| Crystal | System | Theory | Remark | Result |
|---|---|---|---|---|
| CH3O on Si-terminated RhSi(011) (MnP prototype, axes b < a < c) | - | rev-vdW-DF2 | this method missed its lab check | formation energy referenced to gas-phase CH4, H2O and H2 -0.18 eV |
| Si-terminated IrSi(011) slab (axes b < a < c) carrying adsorbed SiCl2I2 | - | optB88-vdW//rev-vdW-DF2 | the same calculation in rev-vdW-DF2 missed its lab check | Ead (negative = bound) -0.88 eV; E_f (vs. HCl(g), SiH4(g), HI(g), H2(g)) -3.83 eV |
| clean W(100) surface | one impact of a neutral 15 eV He atom, incident along the normal, on a line that passes 1.45 Å from W at the top and 1.70 Å from W at the top, slab at 0 K | r²SCAN molecular dynamics | not checked against measurements; one trajectory, not a mean | residual broken-bond count in the slab 0.00 |
| an isolated pair of neutral H and Ca atoms | lowest electronic state found, head-on collision, by centre-of-mass energy | scalar-relativistic MP2 | not checked against measurements | distance of closest approach at 1 eV 1.361 Å; distance of closest approach at 3 eV 1.218 Å; distance of closest approach at 10 eV 0.952 Å; distance of closest approach at 30 eV 0.679 Å; distance of closest approach at 100 eV 0.4449 Å; distance of closest approach at 300 eV 0.2725 Å |